Simulation summary

With DFT-PBEsol, we obtain for As1 O5 Ta1 (Pnma) a static dielectric constant of 30.0.